Computed values

Within HSE06, BaSrI4 (P2/m) is found to have a calculated minimum direct energy gap of 4.43 eV.

tetragonal CrGaIrO$_6$ (#102) was studied in the learned potential PET-OMATPES, at its own relaxed structure and not DFT's, where its equilibrium volume predicted by a machine-learned interatomic potential equals 10.10 Å3/atom, its MLIP formation energy (MLIP-relaxed structures) equals -1.588 eV/atom and its formation energy with respect to competing phases, with relaxations and energies from the same ML interatomic potential equals 18 meV/atom.

triclinic CrF$_5$NbO (#1) was studied in r²SCAN+U, where its formation enthalpy equals -3.09 eV/atom.

Within an optimally tuned hybrid (PBE-based), trigonal Ba$_2$F$_6$Mg (#164) is found to have an optimally tuned α$_{SR}$ of 43.5 % and a ⟨r²⟩ − ⟨r⟩² of the Wannier function used for tuning of 0.74 Å².

tetragonal Hg$_2$Pb$_2$Pd (#128) was studied in r²SCAN, where its atomic volume equals 25.2 Å3/atom.

Within PBE, KAlSiO4 (P31c) is found to have a formation enthalpy of -2.77 eV/atom. In experiments on KAlSiO4 (kalsilite, P63), the formation enthalpy is -2114.5 kJ/mol (298 K).

As4S4 (C2/c) was studied in r²SCAN+D4, where its formation enthalpy equals -0.16 eV/atom. As measured, As4S4 (C2/c) has a formation enthalpy of -31 kJ/mol for AsS (β, 298.15 K).

Within optB86b-vdW, rhombohedral Pa$_2$Ti (#166) is found to have an atomic volume of 22.0 Å3/atom.

Cs3OCl (I4/mcm) was studied in PBEsol, where its mass per unit volume equals 4.32 g/cm³.

Within r²SCAN, B2 CaHg is found to have a calculated bandgap energy of 0.00 eV. Measurements on CaHg (Pm-3m) find a band gap of 0 eV (B2 (CsCl type), a metal, no gap).

Within r²SCAN+U, orthorhombic FeO$_6$PPb$_2$ (#63) is found to have a magnetization M of 0.00 μB/atom.

monoclinic Ho$_4$MnS$_7$ (#8) was studied in r²SCAN (remark: 4f moments left out), where its magnetization M equals 0.00 μB/atom.

orthorhombic AlAu$_2$Mn (#65) was studied in r²SCAN, where its atomic volume equals 16.2 Å3/atom.

tetragonal Ba$_2$S$_4$Zr (#139) was studied in diffusion Monte Carlo on cohesion (with LDA's fixed nodes), where its cohesive energy E$_{coh}$ from diffusion quantum Monte Carlo equals 5.26 eV/atom.

Within PBE, tetragonal N$_2$NbRb (#122) is found to have a mass per unit volume of 4.27 g/cm³, an energy above the convex hull of competing phases of -163 meV/atom and an E$_{coh}$ of 5.38 eV/atom.

monoclinic F$_6$Na$_3$Ni (#14) was studied in r²SCAN+U (remark: the magnetic order is undecided), where its magnetization M equals 0.10 μB/atom.